| formula | symmetry | case | method | remark | result |
|---|---|---|---|---|---|
| monoclinic TiHf2PtSe8 | P2/m | - | r2SCAN+D3(BJ) | doubtful: the cell and its end members may not have kept one structure | energy of mixing from TiPt3Se8 and TiHf3Se8 in the P2/m structure 32.65 meV/atom |
| PdNb2Te6 | C2/m | sheet, 1 layer | r2SCAN+D3(BJ)-ATM | - | density of states within about 0.2 eV of the Fermi level 0.259 states/eV per atom |
| L12 Fe3Ga | Pm-3m | - | PBEsol+DMFT | - | largest lasting moment of a d shell in the paramagnet 1.766 μB; largest instantaneous moment of a d shell 2.320 μB |
| rhombohedral Hf2V3Fe | R-3m | Ta-for-Hf substitution, on 1 of 8 sublattice sites | vdW-DF-cx | doubtful: it includes the strain energy of another functional's geometry | substitution energy -0.14 eV |
| tetragonal PtCu2 | I4_1/amd | (001) face, d_slab = 11.1 Å | HSE12s | doubtful | work function 5.25 eV |
| enargite-type copper thiophosphate | - | Al-for-P substitution, on 1 of 4 sublattice sites | rMS-RPBEl | doubtful: it includes the strain energy of another functional's geometry | substitution energy -1.68 eV |
| In5AlN2As4 | P3m1 | neutral N vacancy (4-fold site), 36-atom cell, from the pure elements | r2SCAN+rVV10 | doubtful: it includes the strain energy of another functional's geometry | formation energy -0.05 eV |
| Ni2AgIn2 | - | (11-20) film, thickness ≈ 9 Å, Au substituted for the outermost Ag | HSE | - | calculated band gap 0.00 eV |
| CaZrCu2 | P4/mmm | neutral Ca-on-Zr antisite, 32-atom cell, from the pure elements | r2SCAN+SOC | doubtful: it includes the strain energy of another functional's geometry | formation energy 0.30 eV |
| CaGe2 | P-3m1 | neutral Ge vacancy (site 2 of 4), 36-atom cell | r2SCAN+SOC | - | density of states within about 0.4 eV of the Fermi level 0.185 states/eV per atom |
| orthorhombic Al5N2PSb2 | Imm2 | - | GGA-PBEsol | - | density of states within about 0.4 eV of the Fermi level 0.221 states/eV per atom |
| orthorhombic Nb5Si3 (pentaniobium trisilicide) | Fmmm | Pt-for-Nb substitution (11-fold site), on 1 of 20 sublattice sites | GGA-PBEsol | doubtful | substitution energy 1.12 eV |